First-principles data

r2SCAN gives Y3Sc2Cu3 (space group Immm) a ħω_p of 3.4 eV, an rms Fermi velocity √⟨v_F²⟩ of 0.34 ×10⁶ m/s, an electron–phonon coupling-weighted log-average phonon energy ħω_log of 13 meV, a root-mean-square phonon energy ħω_2 weighted by electron–phonon coupling of 16 meV, a λ⟨ω²⟩ of 140 meV² and a phonon energy ħω where cumulative λ(ω) reaches λ/2 of 14 meV. r2SCAN predicts that Sc3GeN (space group Cmcm) has a ħω_p of 3.4 eV, an rms Fermi velocity √⟨v_F²⟩ of 0.38 ×10⁶ m/s, an electronic density of states N(E_F) for both spin directions of 0.52 per eV per atom, an electron–phonon coupling constant λ of 0.31, an electron–phonon transport coupling constant λ_tr of 0.49 and a phonon energy ħω where cumulative λ_tr(ω) reaches λ_tr/2 of 18 meV. PBEsol+SOC predicts that YbMgGa4 (space group P-6m2) has a ħω_p of 3.1 eV, an rms Fermi velocity √⟨v_F²⟩ of 0.44 ×10⁶ m/s, an electronic density of states N(E_F) for both spin directions of 0.34 per eV per atom, an electron–phonon coupling constant λ of 0.17, an electron–phonon transport coupling constant λ_tr of 0.18 and a phonon energy ħω where cumulative λ_tr(ω) reaches λ_tr/2 of 13 meV. r2SCAN gives CaTaIr2Al (space group I-4m2) a ħω_p of 3.7 eV, an rms Fermi velocity √⟨v_F²⟩ of 0.37 ×10⁶ m/s, an electronic density of states N(E_F) for both spin directions of 0.75 per eV per atom, an electron–phonon coupling constant λ of 0.50, an electron–phonon transport coupling constant λ_tr of 0.54 and a phonon energy ħω where cumulative λ_tr(ω) reaches λ_tr/2 of 12 meV. r2SCAN gives LaY5In6 (space group Immm) a ħω_p of 3.3 eV, an rms Fermi velocity √⟨v_F²⟩ of 0.50 ×10⁶ m/s, an electron–phonon coupling-weighted log-average phonon energy ħω_log of 8.7 meV, a root-mean-square phonon energy ħω_2 weighted by electron–phonon coupling of 11 meV, a λ⟨ω²⟩ of 37 meV² and a phonon energy ħω where cumulative λ(ω) reaches λ/2 of 9.1 meV. r2SCAN gives Ti2Rh (space group I4/mmm) a ħω_p of 4.0 eV, an rms Fermi velocity √⟨v_F²⟩ of 0.49 ×10⁶ m/s, an electronic density of states N(E_F) for both spin directions of 0.40 per eV per atom, an electron–phonon coupling constant λ of 0.16, an electron–phonon transport coupling constant λ_tr of 0.15 and a phonon energy ħω where cumulative λ_tr(ω) reaches λ_tr/2 of 27 meV. r2SCAN predicts that MnP-type PdSi (space group Pnma) has a ħω_p of 5.5 eV, an rms Fermi velocity √⟨v_F²⟩ of 0.82 ×10⁶ m/s, an electronic density of states N(E_F) for both spin directions of 0.25 per eV per atom, an electron–phonon coupling constant λ of 0.36, an electron–phonon transport coupling constant λ_tr of 0.41 and a phonon energy ħω where cumulative λ_tr(ω) reaches λ_tr/2 of 15 meV. r2SCAN gives Zr6CuBi2 (space group P-62m) a ħω_p of 2.8 eV, an rms Fermi velocity √⟨v_F²⟩ of 0.30 ×10⁶ m/s, an electronic density of states N(E_F) for both spin directions of 0.76 per eV per atom, an electron–phonon coupling constant λ of 0.36, an electron–phonon transport coupling constant λ_tr of 0.41 and a phonon energy ħω where cumulative λ_tr(ω) reaches λ_tr/2 of 16 meV. r2SCAN predicts that YRh3Si2 (space group Imma) has an ω_p (E ∥ a) of 3.9 eV, a ħω_p,b of 1.9 eV and an ω_p (E ∥ c) of 1.9 eV. r2SCAN gives hcp Mg an ω_p (E ∥ a) of 7.2 eV and an ω_p (E ∥ c) of 7.8 eV. r2SCAN predicts that Rh2CuB (space group Cmcm) has an ω_p (E ∥ a) of 5.5 eV, a ħω_p,b of 3.5 eV and an ω_p (E ∥ c) of 4.7 eV. PBEsol+SOC gives MgPdAu2 (space group P4/mmm) a ħω_p of 4.7 eV, an rms Fermi velocity √⟨v_F²⟩ of 0.84 ×10⁶ m/s, an electron–phonon coupling-weighted log-average phonon energy ħω_log of 11 meV, a root-mean-square phonon energy ħω_2 weighted by electron–phonon coupling of 15 meV, a λ⟨ω²⟩ of 28 meV² and a phonon energy ħω where cumulative λ(ω) reaches λ/2 of 11 meV.